With GGA-PBE, we obtain for titanium ruthenium oxide (TiRuO<sub>4</sub>) (P-42<sub>1</sub>m) (uniaxially strained by -1% along [001]) (remark: without LO-TO splitting) a highest zone-center phonon frequency of 700 cm⁻¹. With PBE+D3(BJ), we obtain for Sn5S7Se3 (P3m1) (P3m1 order with 10% unlike pairs) an energy relative to the P3m1 order with 30% unlike pairs of -1.231 meV/atom. With MACE-MPA-0 (machine-learned potential), we obtain for zinc-blende MgTe a bulk modulus of 36 GPa. Calculations on C1 Hf2 Mo1 N2 (P3m1) (ε<sub>biax</sub> = -1.5% in the (0001) plane, all other strains zero) with GGA-PBE yield a density of states within about 0.2 eV of the Fermi level of 0.327 states/eV per atom, an energy relative to the unstrained cell of 9.424 meV/atom and a mean in-plane stress, positive in tension of -9.107 GPa. Calculations on hafnium cobalt nickel silicide (Hf<sub>2</sub>CoNi<sub>3</sub>Si<sub>4</sub>) (C222) with GGA-PBE yield a formation energy of -0.75 eV per atom. Calculations on titanium molybdenum nitride (Ti<sub>2</sub>MoN<sub>3</sub>) (P-3m1) with GGA-PBE yield a volume of 9.7 Å³ per atom. Calculations on copper titanium oxide (CuTiO<sub>2</sub>) (R3m) with r²SCAN yield a density of 5.916 g/cm³, a mean distance to the nearest neighbour of 2.106 Å, a lattice constant a of 2.906 Å, a lattice constant c of 16.52 Å and a mean distance from the Cu site to its 6 nearest neighbours of 2.310 Å. Calculations on Nb1 O2 Se1 Sr1 (P4/mmm) (under 5 GPa pressure) with PET-MAD-S 1.6 (machine-learned potential) yield a volume of 16.8 Å³ per atom. Calculations on Bi1 Sb1 Se3 (R3m) with r2SCAN+rVV10 yield a hole mass (harmonic mean over directions) of 0.236 m_e. Calculations on barium nickel antimonide (Ba<sub>5</sub>Ni<sub>5</sub>Sb) (P-6m2) with GGA-PBE yield a largest spin moment on one atom of 0.000 μB. Calculations on Ge1 O8 Si1 Sn2 (I-4) with LDA (remark: doubtful: it includes the strain energy of another functional's geometry) yield a formation energy of -2.10 eV per atom. With GGA-PBE, we obtain for rhombohedral GeTe (-0.75% (0001) biaxial strain) a mean electron effective mass of 0.09 electron masses.